According to G0W0 from r2SCAN, spinel CdAl2O4 [Fd-3m] (start: r²SCAN, carriers: electrons) has a G0W0 electron effective mass along the lightest direction of 0.34 m₀, an electron effective mass m* from one-shot GW along the axis of largest mass of 0.34 m₀, an assured m*_DOS,e (G₀W₀) of 0.33 m₀, an electron complexity factor (G0W0) of 1 and an assured Fermi surface complexity factor for electrons from G0W0 of 1.

At the G0W0 from r2SCAN level, ZnGa2GeAs4 [I-42m] (start: r²SCAN, carriers: electrons) shows a G0W0 electron effective mass along the lightest direction of 0.08 m₀, an electron effective mass m* from one-shot GW along the axis of largest mass of 0.09 m₀, an assured m*_DOS,e (G₀W₀) of 0.08 m₀, an electron complexity factor (G0W0) of 0.9 and an assured Fermi surface complexity factor for electrons from G0W0 of 0.9.

At the G0W0 from r2SCAN level, cinnabar mercury telluride (start: r²SCAN, carriers: electrons) shows a G0W0 electron effective mass along the lightest direction of 0.19 m₀, an electron effective mass m* from one-shot GW along the axis of largest mass of 0.35 m₀, an assured m*_DOS,e (G₀W₀) of 0.30 m₀, an electron complexity factor (G0W0) of 1.1 and an assured Fermi surface complexity factor for electrons from G0W0 of 1.1.